formula & system & method & remark & result \\
\hline
the gas-phase reaction LaCl3(SMe2) → LaCl3 + Me2S & - & PBE0-D3(BJ) & not checked against measurements & bond strength as the dissociation enthalpy at T = 298 K 103.4 kJ/mol; entropy change of the reaction at 298 K and 1 bar 154 J/(mol K) \\
the gas-phase reaction Mg(EtCp)2 → Mg(EtCp) + EtCp & - & ωB97M-V//PBE0-D3(BJ) & not checked against measurements & bond strength as the dissociation enthalpy at T = 298 K 340.8 kJ/mol; ΔG_r at 298 K and 1 bar 280 kJ/mol; ΔG_r at 500 K and 1 bar 236 kJ/mol; ΔG_r at 700 K and 1 bar 193 kJ/mol \\
gas-phase reaction Nb(SiMe3)F4 → NbF4 + SiMe3 & - & ωB97M-V//PBE0-D3(BJ) & not checked against measurements & bond strength as the dissociation enthalpy at T = 298 K 196.3 kJ/mol; ΔG_r at 298 K and 1 bar 146 kJ/mol; ΔG_r at 500 K and 1 bar 109 kJ/mol; ΔG_r at 700 K and 1 bar 73 kJ/mol \\
the gas-phase reaction MoCl3(NMe2)2 → MoCl3(NMe2) + NMe2 & - & ωB97M-V//PBE0-D3(BJ) & not checked against measurements; unsure, as CCSD(T) disagrees & bond strength as the dissociation enthalpy at T = 298 K 175.2 kJ/mol; ΔG_r at 298 K and 1 bar 118 kJ/mol; ΔG_r at 500 K and 1 bar 80 kJ/mol; ΔG_r at 700 K and 1 bar 43 kJ/mol \\
the gas-phase reaction WO2(OtBu)2 → WO2(OtBu) + OtBu & - & CCSD(T)//PBE0-D3(BJ) & not checked against measurements & bond strength as the dissociation enthalpy at T = 298 K 465.8 kJ/mol \\
the gas-phase reaction AuMe3(thf) → AuMe3 + THF & thf: tetrahydrofuran & ωB97M-V//PBE0-D3(BJ) & this method missed its lab check & bond strength as the dissociation enthalpy at T = 298 K 81.9 kJ/mol; ΔG_r at 298 K and 1 bar 31 kJ/mol; ΔG_r at 500 K and 1 bar -4 kJ/mol; ΔG_r at 700 K and 1 bar -39 kJ/mol \\
gas-phase reaction Ag(Me-amd) → Ag + Me-amd & Me-amd: N,N'-dimethylacetamidinato & CCSD(T)//PBE0-D3(BJ) & not checked against measurements; the program warned about an electronic state & bond strength as the dissociation enthalpy at T = 298 K 212.9 kJ/mol \\
gas-phase reaction Se(NHtBu)2 → Se(NHtBu) + NHtBu & - & r²SCAN-D4//PBE0-D3(BJ) & not checked against measurements & bond strength as the dissociation enthalpy at T = 298 K 184.6 kJ/mol \\
gas-phase reaction ScCl2(OH) → ScCl2 + OH & - & PBE0-D3(BJ) & not checked against measurements & bond strength as the dissociation enthalpy at T = 298 K 519.4 kJ/mol; entropy change of the reaction at 298 K and 1 bar 140 J/(mol K) \\
the gas-phase reaction VBr → V + Br & - & PBE0-D3(BJ) & a ground state's spin is unsure & bond strength as the dissociation enthalpy at T = 298 K 398.2 kJ/mol; entropy change of the reaction at 298 K and 1 bar 91 J/(mol K) \\
the gas-phase reaction SMe2 → SMe + Me & - & ωB97M(2)//PBE0-D3(BJ) & not checked against measurements & bond strength as the dissociation enthalpy at T = 298 K 308.9 kJ/mol \\
gas-phase reaction GaMe2(CH2SiMe3) → GaMe2 + CH2SiMe3 & - & PBE0-D3(BJ) & not checked against measurements & bond strength as the dissociation enthalpy at T = 298 K 313.1 kJ/mol; entropy change of the reaction at 298 K and 1 bar 182 J/(mol K) \\
gas-phase reaction P(OiPr)3 → P(OiPr)2 + OiPr & - & ωB97M(2)//PBE0-D3(BJ) & not checked against measurements & bond strength as the dissociation enthalpy at T = 298 K 399.0 kJ/mol \\
gas-phase reaction Pt(PMe3)4 → Pt(PMe3)3 + PMe3 & - & PBE0-D3(BJ) & not checked against measurements & bond strength as the dissociation enthalpy at T = 298 K 114.2 kJ/mol; entropy change of the reaction at 298 K and 1 bar 209 J/(mol K) \\
the gas-phase reaction GaMe3(C2H4) → GaMe3 + C2H4 & - & CCSD(T)//PBE0-D3(BJ) & a ligand is only loosely held & bond strength as the dissociation enthalpy at T = 298 K 22.5 kJ/mol \\
gas-phase reaction RhCp(CO)(thf) → RhCp(thf) + CO & thf: tetrahydrofuran & PBE0-D3(BJ) & not checked against measurements & bond strength as the dissociation enthalpy at T = 298 K 218.0 kJ/mol; entropy change of the reaction at 298 K and 1 bar 167 J/(mol K) \\
the gas-phase reaction InH3(NH2Me) → InH3 + MeNH2 & - & r²SCAN-D4//PBE0-D3(BJ) & this method missed its lab check & bond strength as the dissociation enthalpy at T = 298 K 87.0 kJ/mol \\
gas-phase reaction Nb(NtBu)(OiPr)3 → Nb(NtBu)(OiPr)2 + OiPr & - & ωB97M-V//PBE0-D3(BJ) & not checked against measurements & bond strength as the dissociation enthalpy at T = 298 K 451.0 kJ/mol; ΔG_r at 298 K and 1 bar 384 kJ/mol; ΔG_r at 500 K and 1 bar 336 kJ/mol; ΔG_r at 700 K and 1 bar 290 kJ/mol \\
gas-phase reaction BF3(OH2) → BF3 + H2O & - & r²SCAN-D4//PBE0-D3(BJ) & this method missed its lab check & bond strength as the dissociation enthalpy at T = 298 K 36.8 kJ/mol \\
gas-phase reaction InMe2(NHMe) → InMe2 + NHMe & - & ωB97M-V//PBE0-D3(BJ) & not checked against measurements & bond strength as the dissociation enthalpy at T = 298 K 288.9 kJ/mol; ΔG_r at 298 K and 1 bar 238 kJ/mol; ΔG_r at 500 K and 1 bar 202 kJ/mol; ΔG_r at 700 K and 1 bar 166 kJ/mol \\
gas-phase reaction GeF4(CO) → GeF4 + CO & - & CCSD(T)//PBE0-D3(BJ) & not checked against measurements; a ligand is only loosely held & bond strength as the dissociation enthalpy at T = 298 K 4.9 kJ/mol \\
gas-phase reaction Si(NHiPr)(NMe2)3 → Si(NMe2)3 + NHiPr & - & CCSD(T)//PBE0-D3(BJ) & not checked against measurements & bond strength as the dissociation enthalpy at T = 298 K 445.6 kJ/mol \\
gas-phase reaction BeH2 → BeH + H & - & PBE0-D3(BJ) & not checked against measurements & bond strength as the dissociation enthalpy at T = 298 K 371.7 kJ/mol; entropy change of the reaction at 298 K and 1 bar 116 J/(mol K) \\
gas-phase reaction AlH2I → AlHI + H & - & ωB97M-V//PBE0-D3(BJ) & not checked against measurements & bond strength as the dissociation enthalpy at T = 298 K 349.2 kJ/mol; ΔG_r at 298 K and 1 bar 314 kJ/mol; ΔG_r at 500 K and 1 bar 289 kJ/mol; ΔG_r at 700 K and 1 bar 264 kJ/mol \\
gas-phase reaction NHCl2 → NCl2 + H & - & CCSD(T)//PBE0-D3(BJ) & not checked against measurements & bond strength as the dissociation enthalpy at T = 298 K 334.7 kJ/mol \\
gas-phase reaction BiCl2(NEtMe) → BiCl2 + NEtMe & - & ωB97M-V//PBE0-D3(BJ) & not checked against measurements & bond strength as the dissociation enthalpy at T = 298 K 181.5 kJ/mol; ΔG_r at 298 K and 1 bar 125 kJ/mol; ΔG_r at 500 K and 1 bar 86 kJ/mol; ΔG_r at 700 K and 1 bar 47 kJ/mol \\
gas-phase reaction AlF2 → AlF + F & - & PBE0-D3(BJ) & not checked against measurements & bond strength as the dissociation enthalpy at T = 298 K 437.4 kJ/mol; entropy change of the reaction at 298 K and 1 bar 108 J/(mol K) \\
gas-phase reaction V(OtBu)4 → V(OtBu)3 + OtBu & - & ωB97M(2)//PBE0-D3(BJ) & not checked against measurements & bond strength as the dissociation enthalpy at T = 298 K 378.8 kJ/mol \\
gas-phase reaction MgCp(NCO) → MgCp + NCO & - & ωB97M(2)//PBE0-D3(BJ) & not checked against measurements & bond strength as the dissociation enthalpy at T = 298 K 464.8 kJ/mol \\
the gas-phase reaction SiF4 → SiF3 + F & - & CCSD(T)//PBE0-D3(BJ) & - & bond strength as the dissociation enthalpy at T = 298 K 686.8 kJ/mol \\
gas-phase reaction InMe2(nPr) → InMe2 + nPr & - & ωB97M-V//PBE0-D3(BJ) & not checked against measurements & bond strength as the dissociation enthalpy at T = 298 K 251.7 kJ/mol; ΔG_r at 298 K and 1 bar 198 kJ/mol; ΔG_r at 500 K and 1 bar 159 kJ/mol; ΔG_r at 700 K and 1 bar 120 kJ/mol \\
gas-phase reaction WCl4(NMe2)2 → WCl4(NMe2) + NMe2 & - & CCSD(T)//PBE0-D3(BJ) & not checked against measurements & bond strength as the dissociation enthalpy at T = 298 K 233.2 kJ/mol \\